DFT results

We ran rev-vdW-DF2//r²SCAN+rVV10 on atomic Br adsorbed on β-Si3N4(0001) with 6.0 NH2 and 6.0 NH per nm² (adsorbate surface density 0.67 × 10¹⁸ m⁻²) (remark: not checked against measurements; a self-trapped state could be lower; the gap nearly closes, so it's sensitive to the cell and method) and found that its ΔE_ads (negative means binding) is -1.12 eV and its adsorption energy with respect to 1/2 Br2(g) is 0.12 eV.
We ran PBE0-D3(BJ)/SMD//B3LYP-D4 with no outer waters on the aqueous conversion of [Cu(C6H6O7)(H2O)3] (octahedral, doublet, ligand bound by 1 alcohol OH and 2 carboxyl O, protonated at carboxyl O and coordinated alcohol O) to [Cu(C6H6O7)(H2O)2] (square pyramidal, doublet, ligand bound by 1 alcohol O and 2 carboxyl O, protonated at carboxyl O ×2) (balanced by liquid water; ligand, in any protonation state: citrate) (remark: not checked against measurements) and found that its change in standard Gibbs free energy at 25 °C is -1.8 kJ/mol.
When polar orthorhombic ZrO2 (space group 29) with cation-site Sr at 3.12% and compensating O vacancies on 1.56% of the O sublattice ((111) film, equibiaxial strain +1%, one SQS realization, cell contents Zr31SrO63) is calculated with r²SCAN+rVV10, the average Z*_Born(Sr) is 2.64 e, the average Z*_Born(Zr) is 5.34 e and the average Z*_Born(O) is -2.67 e.
We ran ωB97M-V//ωB97X-D3(BJ) on the gas-phase dissociative electron attachment e⁻ + NbCl5(NH3) → NbCl4(NH3) + Cl⁻ (remark: not checked against measurements) and found that its thermodynamic threshold energy at 0 K is -0.78 eV.
We ran r²SCAN+rVV10//rev-vdW-DF2 on the surface reaction Si2H6(ads) + F(ads) → SiH3SiH2(ads) + HF(ads) on Si-terminated IrSi(011) (lattice parameters b < a < c) (remark: the same calculation in rev-vdW-DF2 missed its lab check; the path may rise further; only an estimate, as no saddle converged) and found that its barrier height from the separately adsorbed reactants is 0.31 eV.
We ran RPA@PBEsol//r²SCAN+rVV10 on CF2 adsorbate on a substrate-free MoS2 monolayer (molecular adsorption, coverage 0.72 nm⁻²) (remark: not checked against measurements) and found that its ΔE_ads (negative means binding) is -0.05 eV.
We ran HSE06 + one-dimensional multiphonon theory on Sr on Hf's site next to interstitial H in monoclinic HfO2 (space group P21/c) (net spin 1 μB at charge 0 and 0 μB at charge -1) (remark: one charge is never the lowest (negative U); the host also self-traps holes; from an extrapolated curve; near or past the s-wave limit, so it only shows fast capture; such values missed their lab check badly, and real capture can be far faster) and found that its σ_p(T = 300 K) for direct multiphonon capture of a hole at a defect of charge -1 is 2.4e-14 cm², its σ_p(T = 150 K) for direct multiphonon capture of a hole at a defect of charge -1 is 4.4e-14 cm², its σ_p(T = 450 K) for direct multiphonon capture of a hole at a defect of charge -1 is 1.6e-14 cm², its nonradiative hole capture coefficient at 300 K, direct multiphonon emission, for a centre initially in charge state -1 is 1.6e-07 cm³/s and its apparent activation energy E_σ for hole capture at charge -1, from the cross-section near 300 K is -0.02 eV.
We ran HSE06 on r²SCAN geometries on an O atom (bonded to 3 Ga; 2.58 Å from the defect) at interstitial H (charge -1; as H on metal; nearest metals Ga at 1.5 Å, Ga at 2.9 Å, Ga at 2.9 Å, Ga at 3.0 Å and Ga at 3.0 Å) in Ga2O3 in the amorphous state (remark: such values missed their lab check; a learned potential made the glass; usually not the lowest form at this charge; includes a lasting rearrangement of the glass) and found that its ¹⁷O NMR quadrupolar coupling parameter C_Q is 5.67 MHz.